Simulation summary

compound	symmetry	system	functional	remark	result
C₂H₆ on bare h-La₂O₃(0001)	-	molecular adsorbate, areal density 0.83 nm⁻²	RPBE-D3//r2SCAN+rVV10	-	Ead (negative values indicate attraction to the surface) -0.25 eV
gaseous Mo(CO)5(N2)	-	name: pentacarbonyl(dinitrogen)molybdenum	binary-encounter-Bethe (BEB) theory on G0W0 levels//ωB97X-D3(BJ)	not checked against measurements	total cross section for ionization by electron impact at 70 eV 23.5 Å²; total cross section for ionization by electron impact at 100 eV 23.7 Å²; total cross section for ionization by electron impact at 200 eV 20.0 Å²; total cross section for ionization by electron impact at 500 eV 12.3 Å²; total cross section for ionization by electron impact at 1000 eV 7.60 Å²
3C-SiC	No. 216	manganese atom occupying a silicon lattice site (Mn(Si)), 3C polytype, charge +1, spin 1, about Td symmetry, nucleus: Si with 4 C at 1.88 to 1.89 Å, 4.36 Å from the atom with the most spin, mean of 6 alike	HSE	may be spin-contaminated; the isotropic part lacks core polarization	isotropic HFCC of ²⁹Si -0.58 MHz; ²⁹Si dipolar hyperfine coupling T (A∥ = a_iso + 2T) -0.23 MHz
outward migration of nitrogen at the Si-terminated (112) face of tetragonal WSi₂	-	9.7 N/nm² adlayer (8 per cell), initial state: weakest-bound atom at its most stable site up to 2.15 Å deep, final state: at its most stable surface site, others adsorbed throughout	RPBE + harmonic transition-state theory on rescaled rev-vdW-DF2 geometries and vibrations	not checked against measurements; the layer reconstructs the surface, and other reconstructions may be lower; the highest saddle may be that of a move along the surface	decadic logarithm of the 200 °C rate coefficient in s⁻¹ 3.0; decadic logarithm of the 300 °C rate coefficient in s⁻¹ 4.8; decadic logarithm of the 400 °C rate coefficient in s⁻¹ 6.1
hydroxylated β-Ga2O3(010), with 5.8 terminal OH and 5.8 bridging OH per nm²	-	surface Ga atom (bonded to 4 O, and to S of the adsorbate; 1.9 Å below the adsorbate-free surface's top heavy atom) beside the adsorbed product of the step OH* + H2S → SH* + H2O, coverage 0.73 per nm²	HSE06 ΔSCF on r2SCAN+rVV10 geometries	its lab check passed, but had no case like this; the product may have lower forms	XPS chemical shift of Ga 2p3/2 from the substrate component 0.05 eV
clean Ru(0001)	-	ordered monolayer of the carboxylic acid C8H8O2 (R-COOH → RCOO* + ½ H2, R = benzyl), surface density 3.17 molecules per nm², 1 in each cell	optB88-vdW on rev-vdW-DF2 geometries	not checked against measurements; noisy by about 0.05 eV	work function of the unfunctionalized surface 5.32 eV
near-interface V_Ga-2H complex at Al₂SiO₅ on GaN(0001)	-	Al₂SiO₅/GaN interface 1, gallium-polar (0001) orientation of the GaN, 3.5 Å into the GaN	HISS	one site in one model; the defect moves or rebonds away from this site; includes a wider rearrangement of the stack; an unsure charge correction; not checked against measurements	binding energy of 2 H relative to free atoms (positive = bound), in charge state +4 before and after 7.97 eV; binding energy of 2 H relative to free atoms (positive = bound), in charge state +3 before and after 8.07 eV; binding energy of 2 H relative to free atoms (positive = bound), in charge state +2 before and after 7.71 eV; E_bind (positive = bound) referenced to 2 H atoms in vacuum, EF = EV of GaN 8.38 eV
wurtzite-type GaN with beryllium substituted on 4.17% and zirconium on 4.17% of the cation sites	-	unstressed single-domain crystal, disorder represented by a single Ga₄₄Be₂Zr₂N₄₈ quasirandom cell	GGA-PBEsol	not checked against measurements	C11 329 GPa; C12 128 GPa; C13 99 GPa; C33 357 GPa; C44 87 GPa
HfSiO₄	No. 141	nickel atom occupying a hafnium lattice site (Ni(Hf)), charge -1, spin 3/2, about Cs symmetry, nucleus: O with 1 Si at 1.62 Å and 1 Hf at 2.09 Å, 2.35 Å from the atom with the most spin	DD-PBE0 on HSE06 geometries	-	¹⁷O isotropic hyperfine coupling constant -12.3 MHz; anisotropic part b of the ¹⁷O hyperfine interaction (A∥ = a_iso + 2b) -6.13 MHz; ¹⁷O CQ 3.39 MHz; spin density integrated over the atom's Voronoi cell 0.097 electrons
Pca2_1 Hf₀.₅Zr₀.₅O₂(001) ferroelectric capacitor with Nb(001) electrodes under short-circuit boundary conditions	-	8 cation planes thick, ordered alloy, bcc Nb strained to fit the film, abrupt single-domain model, polarization counted from cubic fluorite, planes counted from the interface that the polarization points away from	r2SCAN+rVV10	not checked against measurements	N(EF) in cation plane 7 0.017 per eV per cation; N(EF) in cation plane 8 0.28 per eV per cation
bare monoclinic ZrO2(-111)	-	C atom (bonded to 3 H and Al; one of 2 alike) of intact adsorbed AlMe2(OiPr), coverage 0.75 per nm²	HSE06 ΔSCF on r2SCAN+rVV10 geometries	its lab check passed, but had no case like this	C 1s core-level binding energy (CLBE, from the surface's pre-adsorption vacuum level, aligned to one measured peak) 288.61 eV
BaF2(111)	-	reaction Ba* + F* + Ga(NMe2)3(g) → Ba(NMe2)* + GaF(NMe2)2(g) at a top Ba atom (originally bonded to 7 F), 1.48 nm² cell	rev-vdW-DF2//r2SCAN+rVV10	not checked against measurements	ΔE_uptake of the ligand 1.50 eV
diamond cubic Si	-	platinum–lithium defect pair (Pt(Si)–Liᵢ), Cs-symmetric defect, net charge -1	HSE06 at r2SCAN's lattice	the ground state's spin is unsure	bond length r(Li–Pt) at the defect centre (64-site cell, one-point Brillouin-zone sampling) 2.434 Å
P_ad on TaSi₂(101̄2) (Si termination)	-	most favorable site, 1.0 P atoms nm⁻²	RPBE on rescaled rev-vdW-DF2 geometries	the same calculation in rev-vdW-DF2 missed its lab check on pure metals	reaction energy ΔE of PH₃(g) → P(ads) + 3/2 H₂(g) (ΔE < 0 exothermic) -1.09 eV
gaseous GaH(PH3)	-	name: hydrido(phosphine)gallium	G0W0@ωB97X-D3(BJ)//ωB97X-D3(BJ)	-	EB of occupied level 1 (numbered from the HOMO, degenerate levels grouped) 7.7 eV
gaseous Zr(SiMe3)(OMe)3	-	name: trimethoxo(trimethylsilyl)zirconium	G0W0@ωB97X-D3(BJ)//ωB97X-D3(BJ)	not checked against measurements	EB of occupied level 13 (numbered from the HOMO, degenerate levels grouped) 21.4 eV; EB of occupied level 14 (numbered from the HOMO, degenerate levels grouped) 21.8 eV; EB of occupied level 15 (numbered from the HOMO, degenerate levels grouped) 22.2 eV; EB of occupied level 16 (numbered from the HOMO, degenerate levels grouped) 29.9 eV; EB of occupied level 17 (numbered from the HOMO, degenerate levels grouped) 36.2 eV; EB of occupied level 18 (numbered from the HOMO, degenerate levels grouped) 37.0 eV
near-interface C_O plus F in an a-HfO₂/a-InGaZnO₄ stack	-	at a depth of 0.9 Å in amorphous InGaZnO₄ from interface 1	HSE	one site in one model; one charge is only metastable; the glass itself may hold the carrier; includes a wider rearrangement of the stack; this method missed its lab check	thermodynamic transition level ε(0/-1) relative to the valence band maximum of amorphous InGaZnO₄ 3.37 eV
the aqueous cleavage of the Ge-Si bond of Ge(SiH3)(OH)2-SiH3 (a cluster model of SiGe) by water	-	2 further explicit waters, in pure water, direct path with no adduct	ωB97M-V/SMD//B3LYP-D4	this method missed its lab check; the change with temperature is unreliable; ωB97M-V's barriers for Ge and SiGe are far above those from measured etch rates	ΔG‡(80 °C, largest rise from reactants or any earlier minimum) 172.8 kJ/mol; base-10 logarithm of the per-bond Eyring rate (s⁻¹) in neat water at 80 °C -12.7; ΔG‡(160 °C, largest rise from reactants or any earlier minimum) 186.0 kJ/mol; base-10 logarithm of the per-bond Eyring rate (s⁻¹) in neat water at 160 °C -9.5
cyclo[CCCHCHCHCH](ads) + O(ads) → cyclo[CCCCHCHCH](ads) + OH(ads) on Rh(100)	-	-	rev-vdW-DF2	not checked against measurements	reaction energy E_rxn, non-interacting separate adsorbates 1.15 eV
wurtzite GaN	No. 186	iron–nitrogen defect pair (Fe(Ga)–Nᵢ), lowest formation energy configuration for each q	DD-r2SCAN	not checked against measurements	acceptor ionization energy (0/1−) 2.87 eV; pressure derivative of the (0/-1) level position above the valence-band maximum -2 meV/GPa; pressure dependence of the (0/-1) level depth below EC, d(EC − ET)/dP 40 meV/GPa
gas-phase conversion of Ru(OH)Cl₃ to Ru(OH)₂Cl₂ via protonolysis by H₂O with release of HCl	-	-	PW6B95-D3(BJ)//ωB97X-D3(BJ)	the same calculation in ωB97M-V missed its lab check on activation energies; the saddle lies below the separated products	activation enthalpy at 298 K relative to the separated reactants on the singlet surface 6.9 kJ/mol
amorphous 2:1:1 indium-gallium-zinc oxide	-	Zn atom (neighbours O at 1.88, 2.05, 2.07 and 2.41 Å; H at 1.80 Å; nearest metal In at 2.83 Å; 1.8 Å from the defect) at an O vacancy holding one H (charge -1; as H on metal; the missing O was bonded to 1 Ga and 2 Zn; nearest metals Zn at 1.6 Å, Ga at 1.6 Å, Zn at 2.6 Å, Zn at 2.7 Å and Zn at 3.4 Å)	r2SCAN ΔSCF	not checked against measurements; a learned potential made the glass; it may ionize in a larger cell; metals trap two of the electrons, and in HSE06 such forms are almost never as stable as charge +1; without the cell's charged background, about 0.2 eV higher per unit of positive charge	XPS chemical shift ΔEb of the Zn 2p level relative to its mean in the defect-free film -0.14 eV
m-HfO₂	-	carbon–tungsten defect pair (C(O)–W(Hf)), charge -1, spin 1/2, on the O site with 4 Hf at a mean 2.20 Å, about C1 symmetry, nucleus: Hf with 6 O at 2.04 to 2.27 Å and 1 C at 2.26 Å, 3.24 Å from the atom with the most spin	r2SCAN on HSE06 geometries	hardly checked against measurements for such a metal; the isotropic part lacks core polarization	Hf-177 isotropic HFCC -11.9 MHz; axial part (A∥ − A_iso)/2 of the ¹⁷⁷Hf hyperfine tensor -0.99 MHz
Ti	No. 194	substrate-free layer, 0.7 nm thick, parallel to the (0001) plane, 3-monolayer film, J ∥ [112̄0], 300 K	r²SCAN	not checked against measurements; magnetic here, unlike the bulk, perhaps spuriously; functionals differ widely on its moments	width-normalized ballistic conductance 6.96 G₀/nm; area-specific ballistic conductance G_bal/A 0.775 ×10¹⁵ S/m²; specific ballistic conductance (G/A) divided by its bulk value 1.27; conductivity normalised by its bulk value at the same constant τ 1.09; majority-spin fraction of the ballistic conductance 70 %
fluorinated α-Al2O3(0001), with 15.3 bridging F per nm²	-	band of the Al-F stretch of F bonded to two Al (mixed with the symmetric Al-F stretch of F bonded to two Al; motion of the slab's own bonds; 20 modes per cell), A_cell = 1.4 nm²	rev-vdW-DF2	not checked against measurements	surface-normal component of the infrared intensity per cell 0.0 km/mol
polar Pca2₁ phase of Hf₀.₅Zr₀.₅O₂ with 3.12 cat.% Sr and compensating vacancies on 1.56% of O sites	-	uniform switching through the tetragonal structure, (111) film, ε_biax = +2%, one quasirandom Zr₁₆Hf₁₅SrO₆₃ cell	HSE06 on r2SCAN+rVV10 geometries	the tetragonal structure is no minimum here, so the path may pass by others	calculated bandgap energy (at the transition state) 5.5 eV
gaseous CuF(hfac)	-	name: fluoro(hexafluoroacetylacetonato)copper	G0W0@ωB97X-D3(BJ)//ωB97X-D3(BJ)	not checked against measurements	EB of occupied level 13 (numbered from the HOMO, degenerate levels grouped) 15.2 eV; EB of occupied level 14 (numbered from the HOMO, degenerate levels grouped) 15.5 eV; EB of occupied level 15 (numbered from the HOMO, degenerate levels grouped) 15.5 eV; EB of occupied level 16 (numbered from the HOMO, degenerate levels grouped) 15.5 eV; EB of occupied level 17 (numbered from the HOMO, degenerate levels grouped) 15.6 eV; EB of occupied level 18 (numbered from the HOMO, degenerate levels grouped) 16.0 eV
loss of H⁺ from the neutral complex [Sn(SO₄)(H₂O)₃] to give [Sn(SO₄)(OH)(H₂O)₂]⁻ in water	-	ligand, in any protonation state: sulfate	ωB97M-V/SMD//B3LYP-D4 with 12 explicit outer waters	this method missed its lab check; the method's mean absolute error on like measurements is 1.6 log units	acidity constant pK_a at 25 °C 3.2; standard Gibbs energy of reaction (ΔrG°) at 25 °C 18.2 kJ/mol
Mg-substituted 4H-SiC (P63mc, 2.78% of C atoms replaced, dopant density 1.3×10²¹ cm⁻³)	-	periodic array of neutral dopants, site beside 4 Si (quasi-cubic), at the undoped r2SCAN lattice, site symmetry 1, no spin-orbit coupling	TASK on r2SCAN geometries	not checked against measurements; another form is close in energy, and other methods may prefer it; other states lie between the host-like edges	calculated bandgap shift upon doping, measured between the host-like band edges 0.282 eV
Ru₂Al₃	No. 139	interstitial boron (Bᵢ), most favorable B site, 2 Al + 4 Ru coordination, μ_B = μ(α-rhombohedral B)	RPBE on rescaled r2SCAN geometries	not checked against measurements	dissolution energy neglecting zero-point vibrations 0.92 eV
adlayer of EtCp on Al-terminated Ni2Al3(10-11)	-	lateral cell area: 1.21 nm²	r2SCAN+rVV10//rev-vdW-DF2	not checked against measurements	mean formation energy per adsorbate at 0.8 per nm², against CH₄(g) and H₂(g) 6.18 eV; mean formation energy per adsorbate at 1.7 per nm², against CH₄(g) and H₂(g) 6.33 eV; mean formation energy per adsorbate at 2.5 per nm², against CH₄(g) and H₂(g) 6.43 eV; mean formation energy per adsorbate at 3.3 per nm², against CH₄(g) and H₂(g) 6.81 eV; mean formation energy per adsorbate at 4.1 per nm², against CH₄(g) and H₂(g) 7.10 eV
amorphous 2:1:3 indium-gallium-zinc oxide	-	O atom (neighbours In at 2.05 Å (which has 5 O), Zn at 2.16 Å (5 O), In at 2.28 Å (6 O), In at 2.29 Å (6 O)), defect-free, melt-quenched sample 6, broadened by 1 eV, energy scale aligned to the experimental peak of ZnO	r2SCAN with half a core hole	such values missed their lab check; a learned potential made the glass	O K-edge onset energy (σ = 0.25 Mb) 530.94 eV; centre of gravity of the oxygen K-edge X-ray absorption spectrum over 528–548 eV 538.12 eV; O K-edge XANES peak energy (peak 1 of 2) 532.9 eV; energy of the 2nd of 2 peaks in the O K-edge XANES 539.8 eV